DFT results

compound	system	functional	remark	minimum removal energy over the sites sampled, any ligands coming from the surface [eV]
reconstructed SrO-terminated tetragonal SrTiO$_{3}$(001) after hydroxylation, with bridging OH on two Sr and lattice OH, carrying 0.8 adsorbed HCl per nm²	removal of one surface atom as H2O(g), lateral cell area of 1.21 nm²	RPBE//r2SCAN+rVV10	not checked against measurements; a rebuilt layer, which a real surface needn't reach; an upper bound	0.49
AlN(10-10) with 6.5 × 10¹⁴ NH$_{2}$ cm⁻² replaced by Br, starting from one NH$_{2}$ per top Al and one H per top N	removal of one surface atom as AlBr3(g), lateral cell area of 0.93 nm²	HSE06//r2SCAN+rVV10	not checked against measurements; an upper bound	3.68
initially bare Ge(100), with buckled dimers (p(2×2)), after adsorbing 6.3 N per nm²	removal of one surface atom as Ge(g), 1.28 nm² cell	rev-vdW-DF2//r2SCAN+rVV10	not checked against measurements; a rebuilt layer, which a real surface needn't reach; an upper bound	4.11
diamond(100)-(2×1), with one H on each dimer atom, after adsorbing 4.0 HF per nm²	removal of one surface atom as CH2(g), 1.01 nm² cell	rev-vdW-DF2//r2SCAN+rVV10	not checked against measurements; a rebuilt layer, which a real surface needn't reach; an upper bound	6.03
GaN(10-10) with one fluorine (F) on each top Ga and one H on each top N, in which 4.1 N per nm² are replaced by 3 F each	removal of one surface atom as GaF3(g), lateral cell area of 0.99 nm²	r2SCAN+rVV10	not checked against measurements; an upper bound	2.44
I-covered Ru(0001) at a coverage of 7.9 I atoms/nm², starting from the clean surface	removal of one surface atom as RuI4(g), lateral cell area of 0.76 nm²	RPBE//r2SCAN+rVV10	not checked against measurements; an upper bound	3.15
initially clean α-Al$_{2}$O$_{3}$(0001) slab in which 5.1 oxygen atoms per nm² have each been exchanged for 2 Br	removal of one surface atom as AlBr3(g), lateral cell area of 1.37 nm²	HSE06//r2SCAN+rVV10	not checked against measurements; a rebuilt layer, which a real surface needn't reach; an upper bound	0.31
Cl-substituted anatase TiO$_{2}$(001), with 5.5 O/nm² of the initially bare surface replaced by 2 Cl per O	removal of one surface atom as TiCl4(g), lateral cell area of 1.28 nm²	HSE06//r2SCAN+rVV10	not checked against measurements; a rebuilt layer, which a real surface needn't reach; an upper bound; the starting surface has a lower form	-0.51